Computed values

| compound | space group | theory | energy of formation [eV/atom] |
|---|---|---|---|
| NbSiC2 | P3m1 | PET-OMat-S (machine-learned potential) | 0.06 |